Simulation summary

* hydroxylated monoclinic HfO2(-111), with 2.3 terminal OH and 2.3 bridging OH per nm², Cl atom (bonded to Hf of the surface) of intact adsorbed SiH3Cl, coverage 0.76 per nm²: r2SCAN ΔSCF on r2SCAN+rVV10 geometries (remark: its lab check passed, but had no case like this; partly dissociated, with a bond stretched by over 18%; at best metastable, as a reacted form is lower) Cl 2p3/2 core-level binding energy (CLBE, from the surface's pre-adsorption vacuum level, aligned to one measured peak) 203.39 eV
* TS of the protolysis In(CH₃)₂Cl(g) + HCl(g) → In(CH₃)Cl₂(g) + CH₄(g), singlet pathway: ωB97X-D3(BJ) magnitude of the imaginary wavenumber 1062 cm-1, Σq_Hirshfeld (atoms of reactant 1) 0.07 e
* interstitial oxygen near the interface between amorphous HfO₂ and the underlying amorphous InGaZn₄O₇, amorphous InGaZn₄O₇ side of interface 2, depth 5.1 Å, bound to 2 Ga and 2 Zn in the 0 charge state, 2 Ga and 2 Zn in the -2 state: HSE06 hybrid DFT (remark: one site in one model; the defect moves or rebonds away from this site) net spin moment, q = 0 0.00 μ_B, distance from the O atom to its nearest bonded neighbor, Ga, in the 0 charge state 1.915 Å, IAO charge of the O atom, charge state 0 -0.98 e
* baddeleyite (zirconium dioxide), Cl–Nb complex (Cl_O–Nb_Zr), charge +1, spin 1/2, on the O site with 3 Zr at a mean 2.09 Å, about C1 symmetry, nucleus: O with 1 Nb at 2.12 Å and 3 Zr at 2.18 to 2.43 Å, 2.12 Å from the atom with the most spin: HSE06 hybrid DFT principal component of A(¹⁷O) with the smallest absolute value 3.30 MHz, principal component of A(¹⁷O) with the second-largest magnitude 3.93 MHz, largest-magnitude principal value of the ¹⁷O hyperfine tensor -4.92 MHz, core-polarisation term of the isotropic ¹⁷O HFCC 0.46 MHz
* gaseous In(OH), name: hydroxoindium: binary-encounter-Bethe (BEB) theory on Hartree-Fock orbitals with an ωB97M-V threshold (remark: this method missed its lab check) peak electron-impact TICS 6.04 Å²
* the gas-phase ligand exchange PtH(CH3)2Cp + BH3 → PtH2(CH3)Cp + BH2CH3: ωB97X-D3(BJ) S(products) − S(reactants) at 298 K and 1 bar 17.5 J/(mol K), ZPE correction to ΔH_rxn 2.3 kJ mol⁻¹
* rutile SnO2 (space group P42/mnm), Ta on Sn's site next to Zn on Sn's site, charge 0, spin 1/2, about Cs symmetry, nucleus: O with 2 Sn at 2.14 to 2.17 Å and 1 Zn at 2.27 Å, with the most spin: PBEsol on HSE06 geometries ¹⁷O A_iso -19.8 MHz, anisotropic part b of the ¹⁷O hyperfine interaction (A∥ = a_iso + 2b) -75.2 MHz, ¹⁷O quadrupolar coupling constant CQ -4.82 MHz, spin density integrated over the atom's Voronoi cell 0.529 electrons
* amorphous InGaZnO₄ generated with a cooling rate of 270 K/ps, Zn atom (bonded to 4 O; 2.99 Å from the defect) at an O vacancy with one H 4.0 Å away (charge -1; as H on metal; the missing O was bonded to 2 In and 1 Ga; the metals nearest to the vacant site are Zn at 1.7 Å, In at 2.0 Å, In at 2.5 Å, Zn at 3.0 Å and Ga at 3.5 Å): HSE06 on r2SCAN geometries (remark: such values missed their lab check; a learned potential made the glass; it may ionize in a larger cell; metals trap two of the electrons, and in HSE06 such forms are almost never as stable as charge +1) ⁶⁷Zn quadrupolar coupling constant C_Q 23.6 MHz